Crystal, Symmetry, Case, Method, Remark, Result
"bare tetragonal SrTiO3(001), TiO2-ended", -, "ordered monolayer of the carboxylic acid C19H38O2 (R-COOH → RCOO* + H*, R = octadecyl, H* on a surface anion), 3.3 × 10¹⁴ molecules/cm², 1 per cell", BEEF-vdW on rev-vdW-DF2 geometries, not checked against measurements, "ΔE_rxn per molecule (vs uncoated surface + gas, negative if favourable) -3.10 eV"
the reaction RuOF4* → RuOF3* + F* on Ru(0001) precovered with 11.8 F per nm², -, 1.02 nm² cell, harmonic transition-state theory on r2SCAN+rVV10//rev-vdW-DF2, "the same calculation in rev-vdW-DF2 missed its lab check on clean surfaces' barriers; may be too fast, as any rise to the separated fragments isn't counted", "log10 of the forward rate constant in s⁻¹ at 200 °C 6.2; log10 of the forward rate constant in s⁻¹ at 300 °C 6.8; log10 of the forward rate constant in s⁻¹ at 400 °C 7.3; common logarithm of the reaction probability per surface collision from the gas phase at 300 °C, layer blocking not included -6.3"
monoclinic HfO2, "P2_1/c, no. 14", "Y substituting for Hf next to Mg substituting for Hf, charge 0, spin 1/2, about C1 symmetry, nucleus: O with 1 O at 1.32 Å, 1 Hf at 2.29 Å and 1 Mg at 2.30 Å, with the most spin", r2SCAN on HSE06 geometries, -, ∫(ρ↑ − ρ↓) dV over the atom's Voronoi cell 0.402 electrons
cubic diamond (C), -, "substitutional S next to substitutional O, charge +1, spin 1/2, about Cs symmetry, nucleus: O with 2 C at 1.39 Å, part of the defect, 2.02 Å from the atom with the most spin", r2SCAN on HSE06 geometries, -, ¹⁷O quadrupole coupling constant -13.3 MHz; ∫(ρ↑ − ρ↓) dV over the atom's Voronoi cell 0.085 electrons
oxygen vacancy with an added chlorine atom near the interface of Al2O3 deposited on Al0.25Ga0.75N(0001), -, "Ga-face (0001) Al0.25Ga0.75N/a-Al2O3 interface 1, 0.8 Å into the Al2O3", HSE06, one site in one model, "total spin magnetic moment (q = +1) 0.00 μ_B; Cl–Ga bond length, the shortest bond of the Cl atom, in charge state +1 2.217 Å; intrinsic atomic orbital (IAO) partial charge of Cl in charge state +1 0.00 e"
gas-phase ion-pair formation e⁻ + MoCl4(thf)2 → MoCl4(thf)⁻ + THF⁺ + e⁻, -, thf: tetrahydrofuran, r2SCAN-D4//ωB97X-D3(BJ), not checked against measurements, reaction threshold energy from thermochemistry at 0 K 7.27 eV
"bare NiSi(010), in the setting Pnma, whose b is the shortest axis", -, "C atom (bonded to 3 H and C; one of 6 alike) of intact adsorbed SiH2(NHtBu)2, coverage 0.44 per nm²", r2SCAN+rVV10, "the thin slab distorts; the surface is metastable, as it has a lower form", C-H bond distance 1.09 Å; length of the C–C bond 1.53 Å; vertical distance above the highest heavy atom of the adsorbate-free surface 5.7 Å
α-cristobalite SiO2(101) with 4.9 single silanols per nm², -, "gain peak (mostly the O-H stretch of weakly hydrogen-bonded OH bonded to Si; the higher in wavenumber of 2 such) in the infrared difference spectrum (after less before, reacting groups only, field normal to the surface, 20 cm-1 line width) of the step O-H* + MoCl5 → O-MoCl4* + HCl, 1.6 nm² cell", r2SCAN+rVV10, not checked against measurements; the product may have lower forms, "gain in integrated IR intensity per cell, taken as that of one line of matching height 5.3 km/mol"
Bi monomer on bare GaAs(110), -, -, transition-state theory on rev-vdW-DF2 with r2SCAN+rVV10's prefactor, the same calculation in r2SCAN+rVV10 missed its lab check on barriers, per-path rate constant for hopping in the direction with the second-lowest barrier at 25 °C 6.2e-09 s⁻¹; per-path rate constant for hopping in the direction with the second-lowest barrier at 100 °C 8.6e-05 s⁻¹; per-path rate constant for hopping in the direction with the second-lowest barrier at 250 °C 4.5 s⁻¹; per-path rate constant for hopping in the direction with the second-lowest barrier at 400 °C 1900 s⁻¹
amorphous gallium zinc oxide with an atomic Ga:Zn ratio of 5:1, -, "O atom (bonded to 2 Ga and 1 Zn at 1.89 to 1.94 Å), undefected host, quenched structure no. 6", r2SCAN, such values missed their lab check; a learned potential made the glass, oxygen-17 quadrupolar coupling C_Q 4.93 MHz; EFG asymmetry parameter η 0.41
one sulfur atom on suspended graphene containing a single carbon vacancy, -, -, rev-vdW-DF2 on r2SCAN+rVV10 geometries, barely checked against measurements, energy of the most stable site referenced to the pristine-sheet adatom -6.32 eV
O vacancy with 2 added H atoms near the amorphous ZrO2/amorphous Al2O3 interface, -, "0.1 Å deep in a-Al2O3, measured from interface 1", TASK, one site in one model; the same calculation in HSE06 missed its lab check, "Et − Ev (+2/0), a-ZrO2 3.05 eV"
amorphous InGaZnO_x (In/Ga/Zn molar ratio 2/1/2), -, "Zn atom (bonded to 4 O at 1.98 to 2.10 Å), undefected host, quenched structure no. 6", HSE06 on r2SCAN geometries, such values missed their lab check; a learned potential made the glass, ⁶⁷Zn NMR quadrupolar coupling parameter C_Q 7.2 MHz
cyclo[CH(SiI)CHCHCHCH] on the Si-terminated C49-TiSi2 (021) facet (axis convention a < c < b), -, -, optB88-vdW//rev-vdW-DF2, "the same calculation in rev-vdW-DF2 missed its lab check; some starts fell apart, so it may be short-lived", "formation energy ΔEf with respect to gaseous HI, SiH4, CH4 and H2 3.75 eV"
amorphous InGaZnO_x (In/Ga/Zn molar ratio 3/1/1), -, "Ga atom (neighbours O at 1.87, 1.91 and 1.96 Å; nearest metal Ga at 2.89 Å; 1.64 Å from the defect) with the most spin in its sphere at an O vacancy with one H 2.4 Å away (charge 0; as H on metal; the missing O was bonded to 3 In and 1 Ga; the metals nearest to the vacant site are Ga at 1.6 Å, In at 2.3 Å, In at 2.5 Å, In at 3.6 Å and Ga at 3.8 Å)", LAK on r2SCAN geometries, a learned potential made the glass; it may ionize in a larger cell; this form is never the stable one in HSE06, s-orbital spin population in the atom's PAW sphere 0.180 electrons; p-electron spin moment of the atom within its PAW sphere 0.090 electrons; spin-up minus spin-down d occupation in the atom's PAW sphere 0.005 electrons
H-terminated Si(111) with one H per top-layer Si atom, -, "etch step Br2(g) → Br (on a further H) + Br (on a further Si), with the surface's Si-Si and Si-H parted, which frees HBr, with the surface's Si-H formed (the first reaction of Br2 near the Si-Si back bond of (*Si)2SiBr2; once the site has reacted with 1 HBr), simulation cell with a 1.15 nm² cross-section parallel to the surface", HSE06-D3(BJ)//r2SCAN+rVV10, r2SCAN+rVV10 missed its lab check on barriers; another bond may react more easily, "activation barrier relative to the adsorbed state 0.95 eV; ETS relative to the separated reactants 0.49 eV; energy barrier for the back reaction 0.67 eV; maximum energy climb along the reaction path, from any state to a later one 0.95 eV"
a-GeS2, -, one CO molecule, rev-vdW-DF2 on r2SCAN+rVV10 geometries, not checked against measurements; a learned potential made the glass, E(host + gas) − E(host) − E(free gas) at the most stable site (median of 5 cells) -0.26 eV
CuCl2 surface with (001) orientation, -, "reaction Cu* + 2 Cl* + H2O(g) → Cu vacancy + CuCl(OH)(g) + HCl(g) at a top Cu atom (originally bonded to 4 Cl), simulation cell with a 1.67 nm² cross-section parallel to the surface", RPBE//r2SCAN+rVV10, r2SCAN+rVV10 missed its lab check on which materials etch; a lower magnetic state may exist; its electronic state is in doubt, overall reaction energy per removed atom 1.98 eV
Ag, "Fm-3m, no. 225", substitutional Al, r2SCAN, not checked against measurements, "dissolution energy of Al, referenced to bulk Al -0.13 eV"
the gas-phase protolysis RuOF4 + HN(CH3)2 → RuO(N(CH3)2)F3 + HF, -, -, PBE0-D3(BJ)//ωB97X-D3(BJ), the same calculation in ωB97M-V missed its lab check on transition metals' reaction enthalpies, H(products) − H(reactants) at 298 K -111.8 kJ/mol
C_O + H near the interface of amorphous HfO2 on amorphous In3GaZn2O8, -, "2.5 Å deep in a-In3GaZn2O8, measured from interface 1", HSE06, one site in one model; includes a wider rearrangement of the stack; its depth differs with its charge; the passivant doesn't stay bonded at the defect; not checked against measurements, "reaction energy of passivation with H2 as the atomic reservoir, EF at midgap of amorphous In3GaZn2O8 (negative if exothermic) -0.53 eV"
TiB2, P6/mmm, "C migration by the interstitial mechanism, at the highest saddle for diffusion within the (001) plane, C next to 2 B and 3 Ti", r2SCAN, -, "lower local-mode energy ħω_⊥ of carbon transverse to the path (frozen host) 93 meV; ħω of C (stiffer of two modes perpendicular to the path, fixed host) 109 meV"
bilayer of α-In2Se3-type Al2Se3 (fourfold side down) with its upper layer shifted 5/6 of the cell's long diagonal from AbBcA AcCbA stacking, -, "sites lettered from the bottom, anions in capitals, AbBcA BaAcB is at 1/3", r2SCAN+rVV10, "not checked against measurements; rough, as the gap is nearly or fully closed", energy above the AbBcA BaAcB stacking 40.62 meV per unit cell; interlayer gap Δz between the interfacial atomic planes 3.663 Å; potential step (top vacuum minus bottom vacuum) -3808.8 mV
GaSb (space group F-43m) doped with Ge to 1.1×10²¹ cm⁻³ (6.25% substitution of Sb), -, "regular array of uncharged dopant atoms, r2SCAN+rVV10-optimized cell of the undoped host, spin-orbit effects omitted", LAK on r2SCAN geometries, the same calculation in HSE06 missed its lab check, calculated doping-induced band gap change between the host-like band edges -0.070 eV